At the r²SCAN ΔSCF level, B at the C position neighboring a Si vacancy in 4H-silicon carbide (4H polytype, charge -3, on the Si site with 4 C at 1.88 to 1.89 Å and the C site with 4 Si at 1.88 to 1.90 Å, atom: B with 3 Si at 1.93 to 1.95 Å, part of the defect) (remark: such values missed their lab check, which had only other elements) shows a B 1s BE shift due to initial-state effects, relative to the B-on-Si defect at q = -1 of -2.15 eV.
According to r²SCAN ΔSCF on r²SCAN+rVV10 geometries, a B atom (in BF2; bonded to 2 F, and to C of the surface) of reacted BF3 (split into CH3BF2 (with CH3 from the slab, with no bond to the surface) and F (on Si)) on Si(111)–CH<sub>3</sub> (one Si–CH<sub>3</sub> bond on each surface Si) (θ = 0.87 nm⁻²) (remark: not checked against measurements; other products may be lower) has an initial-state B 1s chemical shift referenced to B bonded to 3 F atoms in the free BF<sub>3</sub> molecule of -2.31 eV.
According to r²SCAN ΔSCF on r²SCAN+rVV10 geometries, a B atom (in BCl2; bonded to 2 Cl, and to O of the surface) of the adsorbed product of the step O-H* + BCl3 → O-BCl2* + HCl on hydroxylated α-Al<sub>2</sub>O<sub>3</sub>(0001) termination with 15.3 μ-OH/nm² (θ = 0.73 nm⁻²) (remark: not checked against measurements; the product may have lower forms) has an initial-state B 1s chemical shift referenced to B bonded to 3 Cl atoms in the free BCl<sub>3</sub> molecule of -1.65 eV.
At the r²SCAN ΔSCF level, B on Ge's site next to interstitial H in diamond-cubic Ge in Fd-3m (at the measured lattice, charge 0, atom: B with 1 H at 1.31 Å and 3 Ge at 2.12 to 2.13 Å, part of the defect) (remark: such values missed their lab check, which had only other elements; one k-point can split like atoms by about 0.3 eV) shows a B 1s BE shift due to initial-state effects, relative to the B-on-Ge defect at q = -1 of 0.34 eV.